Computed values

According to r2SCAN+rVV10, SrLa₂AlN (space group P4/mmm, #123) has an optical dielectric constant (real part, 633 nm) of 0.61 and an imaginary part of the relative permittivity at 633 nm of 19. At the DFT (r2SCAN) level, Nb₂Pd₆Pt (space group C2/m, #12) shows an optical dielectric constant (real part, 633 nm) of 4.6 and an imaginary part of the relative permittivity at 633 nm of 28. According to DFT (r2SCAN), Sc₃Ni₂IrAl₃ (space group P6̄2m, #189) has an optical dielectric constant (real part, 633 nm) of 1.4 and an imaginary part of the relative permittivity at 633 nm of 19. At the DFT (r2SCAN) level, MnNi₃Al₂ (space group P3̄m1, #164) shows an optical dielectric constant (real part, 633 nm) of -2.4 and an imaginary part of the relative permittivity at 633 nm of 17. At the DFT (r2SCAN) level, Pt₅AgSi (space group P4/mmm, #123) shows an optical dielectric constant (real part, 633 nm) of -9.5 and an imaginary part of the relative permittivity at 633 nm of 23. According to DFT (r2SCAN), Cr3Ru (space group P4/mmm) has an optical dielectric constant (real part, 633 nm) of 17 and an imaginary part of the relative permittivity at 633 nm of 35. At the DFT (r2SCAN) level, Ba2CuGe2Si (space group Fmmm) shows an optical dielectric constant (real part, 633 nm) of 7.5 and an imaginary part of the relative permittivity at 633 nm of 14. According to DFT (r2SCAN), Mn₂FeAl (space group Pmmm, #47) has an optical dielectric constant (real part, 633 nm) of -2.1 and an imaginary part of the relative permittivity at 633 nm of 23. At the DFT (r2SCAN) level, Mg₄In₃Ga₃ (space group I4̄3d, #220) shows an optical dielectric constant (real part, 633 nm) of -37 and an imaginary part of the relative permittivity at 633 nm of 33. At the DFT (r2SCAN) level, YbPdSn (space group P-62m) shows an optical dielectric constant (real part, 633 nm) of -0.20 and an imaginary part of the relative permittivity at 633 nm of 21. According to DFT (r2SCAN), ZrNb₃Ga₂C₂ (space group P3m1, #156) has an optical dielectric constant (real part, 633 nm) of 6.8 and an imaginary part of the relative permittivity at 633 nm of 18. According to DFT (r2SCAN), Ta (space group Pm3̄n, #223) has an optical dielectric constant (real part, 633 nm) of -4.9 and an imaginary part of the relative permittivity at 633 nm of 23. At the DFT (r2SCAN) level, MgTiIrPt (space group I4̄m2, #119) shows an optical dielectric constant (real part, 633 nm) of 4.7 and an imaginary part of the relative permittivity at 633 nm of 27. According to DFT (r2SCAN), Pd₈AgSb₂ (space group Immm, #71) has an optical dielectric constant (real part, 633 nm) of -8.7 and an imaginary part of the relative permittivity at 633 nm of 19. According to DFT (r2SCAN), CaMg₄Pd₅ (space group P4/mmm, #123) has an optical dielectric constant (real part, 633 nm) of -11 and an imaginary part of the relative permittivity at 633 nm of 10. According to DFT (r2SCAN), Y₆GaAs₂Se₃ (space group C2/m, #12) has an optical dielectric constant (real part, 633 nm) of 3.0 and an imaginary part of the relative permittivity at 633 nm of 6.4. At the DFT (r2SCAN) level, Sc₂Ga₂Al (space group Fdd2, #43) shows an optical dielectric constant (real part, 633 nm) of -4.8 and an imaginary part of the relative permittivity at 633 nm of 17. At the r2SCAN+rVV10 level, BaIn₃Bi (space group I4mm, #107) shows an optical dielectric constant (real part, 633 nm) of -5.0 and an imaginary part of the relative permittivity at 633 nm of 27. According to DFT (r2SCAN), ScPtSi₃ (space group P2/m, #10) has an optical dielectric constant (real part, 633 nm) of 5.0 and an imaginary part of the relative permittivity at 633 nm of 18. At the DFT (r2SCAN) level, BaMg₂Ag (space group Cmcm, #63) shows an optical dielectric constant (real part, 633 nm) of -2.7 and an imaginary part of the relative permittivity at 633 nm of 16. According to DFT (r2SCAN), ScAgGe (space group P-62m) has an optical dielectric constant (real part, 633 nm) of 9.4 and an imaginary part of the relative permittivity at 633 nm of 20. At the r2SCAN+rVV10 level, LaSnOTe2 (space group P4/nmm) shows an optical dielectric constant (real part, 633 nm) of 9.6 and an imaginary part of the relative permittivity at 633 nm of 5.3. At the DFT (r2SCAN) level, LaAu₄Al₈Ge (space group I4/mmm, #139) shows an optical dielectric constant (real part, 633 nm) of 4.1 and an imaginary part of the relative permittivity at 633 nm of 13. At the DFT (r2SCAN) level, ScZrIrZn (space group F4̄3m, #216) shows an optical dielectric constant (real part, 633 nm) of -1.3 and an imaginary part of the relative permittivity at 633 nm of 12.